Relaxed structures from a DFT study of these cases:
- the reaction Cu(NMe2)* + Cl* + HNMe2(g) → Cu(NMe2)2* + HCl(g) at a top Cu atom (originally bonded to 4 Cl) on CuCl2(001)
- the reaction Cu(NMe2)2* → Cu vacancy + Cu(NMe2)2(g) at a top Cu atom (originally bonded to 4 Cl) on CuCl2(001)
- the reaction Cu* + 2 Cl* → Cu vacancy + CuCl2(g) at a top Cu atom (originally bonded to 4 Cl) on CuCl2(001)
- the reaction Cu* + 2 Cl* + 2 HNMe2(g) → Cu vacancy + Cu(NMe2)2(g) + 2 HCl(g) at a top Cu atom (originally bonded to 4 Cl) on CuCl2(001)
- the etch reaction CuCl2(s) + 2 HNMe2(g) → Cu(NMe2)2(g) + 2 HCl(g) of bulk CuCl2 (C2/m)
- a top Cu atom (originally bonded to 4 Cl) carrying 1 NMe2 (the surface has 1 Cl fewer) on CuCl2(001)
- a top Cu atom (originally bonded to 4 Cl) carrying 2 NMe2 (the surface has 2 Cl fewer) on CuCl2(001)

They can include metastable forms and reference structures, such as a clean host or a free molecule. Learned potentials proposed many of the starting structures, and made any amorphous part.

A slab (C4Cl58Cu30H12N2, net moment 29.6 μB), relaxed in r2SCAN+rVV10 with the first 30 atoms held:
106
Lattice="13.0369 0 0 -2.5868 12.7777 0 0 0 27.5" pbc="T T F"
Cl 9.778 0.508 6
Cl 6.129 1.36 6
Cl 2.48 2.212 6.001
Cl 11.868 3.064 6
Cl 8.219 3.916 6
Cl 4.57 4.767 6.001
Cl 0.921 5.619 6
Cl 10.309 6.471 6
Cl 6.66 7.323 6.001
Cl 3.011 8.175 6
Cl -0.638 9.027 6
Cl 8.75 9.879 6
Cl 5.101 10.73 6
Cl 1.452 11.582 6
Cl -2.197 12.434 6.001
Cu 4.473 0.582 7.36
Cu 0.824 1.434 7.36
Cu 10.212 2.286 7.36
Cu 6.563 3.138 7.36
Cu 2.914 3.989 7.36
Cu -0.735 4.841 7.36
Cu 8.653 5.693 7.36
Cu 5.004 6.545 7.36
Cu 1.355 7.397 7.36
Cu 10.743 8.249 7.36
Cu 7.094 9.1 7.36
Cu 3.445 9.952 7.36
Cu -0.204 10.804 7.36
Cu 9.184 11.656 7.36
Cu 5.535 12.508 7.36
Cl 12.211 0.649 8.726
Cl 8.558 1.506 8.718
Cl 4.9 2.368 8.711
Cl 1.266 3.206 8.725
Cl 10.653 4.057 8.723
Cl 6.997 4.917 8.718
Cl 3.356 5.762 8.726
Cl -0.299 6.617 8.719
Cl 9.085 7.471 8.719
Cl 5.445 8.317 8.728
Cl 1.781 9.179 8.712
Cl -1.869 10.032 8.711
Cl 7.534 10.871 8.726
Cl 3.873 11.737 8.711
Cl 0.219 12.591 8.709
Cl 4.78 0.331 11.607
Cl 0.103 10.552 11.609
Cl 6.947 2.818 11.651
Cl 9.14 5.296 11.686
Cl 1.771 7.085 11.728
Cl 11.133 7.936 11.655
Cl 3.749 9.703 11.653
Cl 5.92 12.165 11.722
Cl 10.688 1.876 11.767
Cl -0.238 4.456 11.766
Cl 1.189 1.136 11.862
Cl 3.377 3.747 11.982
Cl 9.516 11.25 11.982
Cl 5.497 6.258 12.122
Cl 7.473 8.675 12.121
Cu 1.926 9.058 12.826
Cu 4.018 11.621 12.823
Cu 5.244 2.078 12.988
Cu 7.491 4.517 13.047
Cu 9.577 7.064 13.05
Cu -1.516 9.752 12.991
Cu 0.512 12.351 12.995
Cu 8.967 1.148 13.057
Cu 11.142 3.659 13.116
Cu 0.134 6.285 13.06
Cu 12.595 0.27 13.278
Cu 1.714 2.907 13.279
Cu 4.103 5.374 13.637
Cu 8.068 10.214 13.637
Cu 6.171 7.724 13.834
H 3.355 8.149 14.219
H 5.217 10.415 14.195
Cl 7.186 0.485 14.322
Cl 0.431 8.164 14.324
Cl 2.399 10.809 14.259
Cl 3.645 1.278 14.436
Cl -1.05 11.478 14.438
Cl 9.474 2.862 14.46
Cl 5.908 3.654 14.498
Cl 11.59 5.451 14.463
Cl 10.107 8.787 14.501
Cl 0.016 2.095 14.587
Cl 8.152 6.102 14.566
Cl 2.195 4.67 14.711
Cl 8.376 12.227 14.709
N 4.761 6.794 14.945
N 6.802 9.291 14.941
C 5.729 10.249 15.142
C 3.613 7.658 15.157
H 2.744 7.096 15.511
H 6.107 11.207 15.511
H 3.821 8.433 15.902
H 4.994 9.89 15.87
H 6.089 5.68 16.161
C 5.161 6.237 16.236
H 8.144 8.207 16.17
C 7.418 9.012 16.237
H 4.379 5.572 16.622
H 7.92 9.909 16.62
H 5.293 7.046 16.964
H 6.646 8.731 16.963

A slab (C4Cl58Cu30H12N2, net moment 28 μB), relaxed in r2SCAN+rVV10 with the first 30 atoms held:
106
Lattice="13.0369 0 0 -2.5868 12.7777 0 0 0 27.5" pbc="T T F"
Cl 9.778 0.508 6
Cl 6.129 1.36 6
Cl 2.48 2.212 6.001
Cl 11.868 3.064 6
Cl 8.219 3.916 6
Cl 4.57 4.767 6.001
Cl 0.921 5.619 6
Cl 10.309 6.471 6
Cl 6.66 7.323 6.001
Cl 3.011 8.175 6
Cl -0.638 9.027 6
Cl 8.75 9.879 6
Cl 5.101 10.73 6
Cl 1.452 11.582 6
Cl -2.197 12.434 6.001
Cu 4.473 0.582 7.36
Cu 0.824 1.434 7.36
Cu 10.212 2.286 7.36
Cu 6.563 3.138 7.36
Cu 2.914 3.989 7.36
Cu -0.735 4.841 7.36
Cu 8.653 5.693 7.36
Cu 5.004 6.545 7.36
Cu 1.355 7.397 7.36
Cu 10.743 8.249 7.36
Cu 7.094 9.1 7.36
Cu 3.445 9.952 7.36
Cu -0.204 10.804 7.36
Cu 9.184 11.656 7.36
Cu 5.535 12.508 7.36
Cl 12.196 0.669 8.708
Cl 8.556 1.505 8.718
Cl 4.905 2.36 8.719
Cl 1.265 3.211 8.722
Cl 10.645 4.065 8.719
Cl 6.996 4.913 8.721
Cl 3.357 5.761 8.729
Cl -0.3 6.618 8.72
Cl 9.081 7.472 8.718
Cl 5.446 8.315 8.729
Cl 1.786 9.177 8.717
Cl -1.862 10.026 8.708
Cl 7.536 10.869 8.73
Cl 3.879 11.732 8.719
Cl 0.222 12.587 8.713
Cl 9.773 11.342 11.571
Cl 4.823 0.218 11.655
Cl 10.615 1.928 11.698
Cl 6.953 2.756 11.689
Cl 9.009 5.373 11.736
Cl 11.025 7.936 11.704
Cl 3.757 9.597 11.726
Cl 0.111 10.473 11.673
Cl 5.936 12.099 11.67
Cl 1.283 1.169 11.765
Cl -0.29 4.463 11.751
Cl 1.73 7.045 11.769
Cl 3.403 3.715 12.001
Cl 5.44 6.235 12.256
Cl 7.303 8.72 12.357
Cu 7.774 10.898 12.513
Cu 1.912 9.003 12.89
Cu 4.046 11.49 12.898
Cu 12.615 0.289 13.036
Cu 5.266 1.982 13.018
Cu -1.608 9.726 13.045
Cu 0.521 12.272 13.022
Cu 9.017 1.089 13.088
Cu 11.116 3.647 13.117
Cu 7.491 4.43 13.126
Cu 0.055 6.28 13.068
Cu 9.4 7.162 13.095
Cu 1.686 2.892 13.228
Cu 4.003 5.259 13.695
Cu 6.032 7.511 14.051
H 5.608 10.308 14.311
Cl 8.302 12.268 14.315
Cl 7.289 0.331 14.375
Cl 3.652 1.193 14.443
H 3.254 8.013 14.37
Cl 0.355 8.142 14.355
Cl 2.424 10.708 14.36
Cl -1.116 11.488 14.414
Cl -0.036 2.05 14.468
Cl 9.442 2.857 14.459
Cl 5.914 3.537 14.545
Cl 11.537 5.428 14.473
Cl 9.943 8.837 14.533
Cl 2.098 4.574 14.741
Cl 8.104 6.029 14.658
N 4.595 6.587 15.089
C 3.502 7.519 15.31
C 5.847 10.064 15.347
N 6.479 8.785 15.415
H 2.609 7.005 15.677
H 6.501 10.842 15.755
H 4.916 10.084 15.931
H 3.767 8.291 16.042
H 5.908 5.45 16.298
C 4.962 5.979 16.367
H 4.187 5.268 16.676
C 7.062 8.507 16.694
H 7.423 7.484 16.754
H 7.915 9.185 16.833
H 5.036 6.746 17.145
H 6.353 8.711 17.508

A slab (C4Cl58Cu30H12N2, net moment 29.1 μB), relaxed in r2SCAN+rVV10 with the first 30 atoms held:
106
Lattice="13.0369 0 0 -2.5868 12.7777 0 0 0 27.5" pbc="T T F"
Cl 9.778 0.508 6
Cl 6.129 1.36 6
Cl 2.48 2.212 6.001
Cl 11.868 3.064 6
Cl 8.219 3.916 6
Cl 4.57 4.767 6.001
Cl 0.921 5.619 6
Cl 10.309 6.471 6
Cl 6.66 7.323 6.001
Cl 3.011 8.175 6
Cl -0.638 9.027 6
Cl 8.75 9.879 6
Cl 5.101 10.73 6
Cl 1.452 11.582 6
Cl -2.197 12.434 6.001
Cu 4.473 0.582 7.36
Cu 0.824 1.434 7.36
Cu 10.212 2.286 7.36
Cu 6.563 3.138 7.36
Cu 2.914 3.989 7.36
Cu -0.735 4.841 7.36
Cu 8.653 5.693 7.36
Cu 5.004 6.545 7.36
Cu 1.355 7.397 7.36
Cu 10.743 8.249 7.36
Cu 7.094 9.1 7.36
Cu 3.445 9.952 7.36
Cu -0.204 10.804 7.36
Cu 9.184 11.656 7.36
Cu 5.535 12.508 7.36
Cl 12.213 0.642 8.732
Cl 8.553 1.523 8.709
Cl 4.91 2.364 8.72
Cl 1.274 3.201 8.734
Cl 10.659 4.053 8.733
Cl 7.003 4.918 8.731
Cl 3.363 5.76 8.734
Cl -0.291 6.609 8.732
Cl 9.111 7.453 8.72
Cl 5.429 8.329 8.722
Cl 1.754 9.182 8.689
Cl -1.87 10.025 8.722
Cl 7.52 10.88 8.726
Cl 3.86 11.757 8.689
Cl 0.226 12.581 8.719
H 8.128 9.089 10.829
H 7.354 7.509 11.004
H 6.193 10.161 11.35
Cl 3.143 10.153 11.435
C 7.914 8.282 11.538
H 5.332 8.645 11.593
Cl 5.589 12.543 11.616
Cl 4.589 0.483 11.762
Cl -0.108 10.623 11.781
Cl 10.69 1.868 11.928
Cl 6.883 2.879 11.879
Cl 1.834 7.12 11.908
H 8.862 7.868 11.856
Cl 1.107 1.147 12.02
Cl -0.187 4.451 11.972
Cl 9.265 5.144 12.006
Cl 11.321 7.791 11.959
C 5.942 9.4 12.094
Cl 9.368 11.193 12.086
Cl 3.344 3.768 12.186
Cl 5.594 6.165 12.327
N 7.147 8.808 12.65
Cu 1.817 9.142 12.945
H 5.357 9.857 12.892
Cu 3.876 11.755 12.899
Cu 8.929 1.177 13.197
Cu 5.178 2.107 13.216
Cu -1.561 9.699 13.237
Cu 0.398 12.398 13.179
Cu 11.183 3.624 13.314
Cu 0.21 6.285 13.262
Cu 12.516 0.248 13.402
Cu 7.568 4.438 13.363
Cu 1.676 2.91 13.472
Cu 9.874 6.811 13.497
Cu 7.968 10.235 13.725
Cu 4.12 5.301 13.855
Cu 6.226 7.615 13.974
H 3.482 8.073 14.153
Cl 2.433 10.805 14.399
Cl 7.298 0.326 14.531
Cl 0.481 8.166 14.537
Cl -1.134 11.476 14.627
Cl 3.593 1.269 14.659
Cl 9.512 2.816 14.67
Cl 11.666 5.417 14.704
Cl 10.005 8.78 14.693
Cl -0.006 2.065 14.759
Cl 5.925 3.595 14.771
Cl 8.154 6.079 14.841
Cl 8.328 12.23 14.812
Cl 2.182 4.671 14.924
N 4.801 6.74 15.076
C 3.73 7.727 15.159
Cl 6.554 9.38 15.368
H 2.834 7.288 15.607
H 4.028 8.592 15.758
H 5.991 5.621 16.417
C 5.161 6.319 16.428
H 4.3 5.838 16.907
H 5.44 7.194 17.025

A slab (C4Cl58Cu30H12N2, net moment 30 μB), relaxed in r2SCAN+rVV10 with the first 30 atoms held:
106
Lattice="13.0369 0 0 -2.5868 12.7777 0 0 0 27.5" pbc="T T F"
Cl 9.778 0.508 6
Cl 6.129 1.36 6
Cl 2.48 2.212 6.001
Cl 11.868 3.064 6
Cl 8.219 3.916 6
Cl 4.57 4.767 6.001
Cl 0.921 5.619 6
Cl 10.309 6.471 6
Cl 6.66 7.323 6.001
Cl 3.011 8.175 6
Cl -0.638 9.027 6
Cl 8.75 9.879 6
Cl 5.101 10.73 6
Cl 1.452 11.582 6
Cl -2.197 12.434 6.001
Cu 4.473 0.582 7.36
Cu 0.824 1.434 7.36
Cu 10.212 2.286 7.36
Cu 6.563 3.138 7.36
Cu 2.914 3.989 7.36
Cu -0.735 4.841 7.36
Cu 8.653 5.693 7.36
Cu 5.004 6.545 7.36
Cu 1.355 7.397 7.36
Cu 10.743 8.249 7.36
Cu 7.094 9.1 7.36
Cu 3.445 9.952 7.36
Cu -0.204 10.804 7.36
Cu 9.184 11.656 7.36
Cu 5.535 12.508 7.36
Cl 12.205 0.651 8.722
Cl 8.556 1.508 8.719
Cl 4.908 2.361 8.709
Cl 1.245 3.218 8.708
Cl 10.643 4.065 8.718
Cl 6.995 4.92 8.718
Cl 3.359 5.76 8.731
Cl -0.3 6.621 8.718
Cl 9.088 7.471 8.721
Cl 5.447 8.315 8.73
Cl 1.788 9.174 8.718
Cl -1.862 10.029 8.72
Cl 7.535 10.87 8.728
Cl 3.876 11.732 8.716
Cl 0.224 12.589 8.713
Cl 3.34 3.464 11.576
Cl 4.855 0.316 11.672
Cl 10.66 1.912 11.749
Cl 6.91 2.916 11.711
Cl -0.319 4.5 11.694
Cl 1.817 7.066 11.659
Cl 11.171 7.922 11.694
Cl 3.849 9.69 11.719
Cl 0.217 10.509 11.656
Cl 1.176 1.016 11.759
Cl 9.012 5.398 11.753
Cl 5.949 12.191 11.76
Cl 9.556 11.212 12.003
Cl 7.482 8.716 12.274
Cu 3.328 5.513 12.507
Cl 5.382 6.41 12.496
Cu 2.054 9.031 12.895
Cu 4.077 11.61 12.89
Cu 5.242 2.144 13.047
Cu 1.691 2.864 13.03
Cu -1.43 9.731 13.018
Cu 0.587 12.333 13.019
Cu 8.957 1.199 13.069
Cu 11.138 3.669 13.117
Cu 7.366 4.635 13.13
Cu 0.183 6.232 13.084
Cu 9.622 7.084 13.132
Cu 12.602 0.287 13.22
Cu 8.167 10.323 13.71
Cu 6.33 7.903 14.098
Cl 7.189 0.535 14.348
Cl 2.114 4.701 14.324
Cl 3.616 1.311 14.415
H 3.476 7.644 14.366
Cl 0.593 8.072 14.371
H 5.355 10.554 14.378
Cl 2.512 10.766 14.36
Cl -0.963 11.464 14.446
Cl 0.039 2.139 14.461
Cl 9.469 2.904 14.468
Cl 11.573 5.465 14.459
Cl 5.838 3.747 14.558
Cl 10.223 8.786 14.555
Cl 8.187 6.159 14.683
Cl 8.446 12.346 14.73
N 7.003 9.51 15.113
C 5.866 10.389 15.326
C 3.75 7.5 15.412
N 5.162 7.296 15.521
H 6.175 11.361 15.724
H 3.18 6.666 15.828
H 3.466 8.412 15.955
H 5.147 9.951 16.028
H 8.373 8.45 16.327
C 7.655 9.263 16.396
H 5.201 5.555 16.637
C 5.556 6.592 16.708
H 8.179 10.164 16.736
H 6.635 6.585 16.827
H 6.903 9.011 17.153
H 5.075 7.039 17.587

A molecule (C4CuH12N2, net moment 1 μB), relaxed in r2SCAN+rVV10:
19
C4CuH12N2
Cu -0.005 0.008 -0.001
N -1.526 -0.879 -0.188
C -1.988 -1.434 -1.435
C -2.446 -1.142 0.888
H -1.283 -1.23 -2.239
H -2.965 -1.015 -1.72
H -2.121 -2.525 -1.361
H -2.084 -0.717 1.824
H -3.438 -0.715 0.678
H -2.591 -2.223 1.034
N 1.52 0.89 0.187
C 2.445 1.14 -0.888
C 1.989 1.435 1.435
H 2.079 0.722 -1.825
H 3.432 0.7 -0.677
H 2.605 2.22 -1.033
H 1.281 1.237 2.239
H 2.962 1.004 1.718
H 2.134 2.524 1.364
